DFT-r2SCAN predicts that Fe₉Te₈ (iron telluride) [Fm3̄m] (remark: the magnetic order is undecided) has a largest atom-resolved magnetic moment of 3.15 μB, a spontaneous magnetization of 0.00 T and an absolute spin polarisation at the Fermi level of 0.00 %. Experimentally, Fe1.125Te (alloy, P4/nmm) has an ordered moment of 2.07 μB (for Fe, average per Fe, neutron diffraction).

r2SCAN+U predicts that NaYVWO₆ [P2₁] has a largest atom-resolved magnetic moment of 2.03 μB, a spontaneous magnetization of 0.00 T and an energy of the lowest non-ferromagnetic order relative to the ferromagnetic state of -16 meV per magnetic atom.

r2SCAN+U gives WMo₂O₆ (tungsten molybdenum oxide) [Pbcn] a largest atom-resolved magnetic moment of 1.71 μB and a spontaneous magnetization of 0.00 T.

DFT-r2SCAN predicts that the Mn-Ni-Al compound MnNiAl₄ [I4₁/amd] (remark: the magnetic order is undecided) has a largest atom-resolved magnetic moment of 1.61 μB, a spontaneous magnetization of 0.00 T, an absolute spin polarisation at the Fermi level of 0.00 % and an energy of the lowest non-ferromagnetic order relative to the ferromagnetic state of -3 meV per magnetic atom.

DFT-r2SCAN predicts that BaSrF [P4/nmm] (remark: the magnetic order is undecided) has a largest atom-resolved magnetic moment of 0.23 μB, a spontaneous magnetization of 0.00 T and an absolute spin polarisation at the Fermi level of 0.00 %.

DFT-r2SCAN gives Mn₂Co₄GeSi [Amm2] a largest atom-resolved magnetic moment of 3.20 μB, a spontaneous magnetization of 1.30 T, an absolute spin polarisation at the Fermi level of 85 % and an energy of the lowest non-ferromagnetic order relative to the ferromagnetic state of 100 meV per magnetic atom.

DFT-r2SCAN gives Dy₂Ni₃B₆ (dysprosium nickel boride) [Cmmm] (remark: 4f moments left out; the magnetic order is undecided) a largest atom-resolved magnetic moment of 0.30 μB, a spontaneous magnetization of 0.06 T, an absolute spin polarisation at the Fermi level of 18 % and an energy of the lowest non-ferromagnetic order relative to the ferromagnetic state of 3 meV per magnetic atom.

DFT-r2SCAN gives Na4NbO4 [I4/mmm] a largest atom-resolved magnetic moment of 0.40 μB and a spontaneous magnetization of 0.00 T.

r2SCAN+U gives MgFe₂F₆ (magnesium iron fluoride) [Pnnm] a largest atom-resolved magnetic moment of 3.44 μB, a spontaneous magnetization of 0.00 T and an energy of the lowest non-ferromagnetic order relative to the ferromagnetic state of -11 meV per magnetic atom.

DFT-r2SCAN predicts that Mn₃Fe₂Ge₃ (manganese iron germanide) [P6₃/mcm] has a largest atom-resolved magnetic moment of 3.47 μB, a spontaneous magnetization of 1.55 T, an absolute spin polarisation at the Fermi level of 32 % and an energy of the lowest non-ferromagnetic order relative to the ferromagnetic state of 33 meV per magnetic atom.

r2SCAN+U predicts that AlCrO₂(OH)₂ [Pm] has a largest atom-resolved magnetic moment of 2.41 μB, a spontaneous magnetization of 0.00 T and an energy of the lowest non-ferromagnetic order relative to the ferromagnetic state of -27 meV per magnetic atom.

DFT-r2SCAN predicts that Gd8Sc8W7TeO48 [P1] (remark: the magnetic order is undecided) has a largest atom-resolved magnetic moment of 6.87 μB, a spontaneous magnetization of 0.00 T and an energy of the lowest non-ferromagnetic order relative to the ferromagnetic state of 0.0 meV per magnetic atom.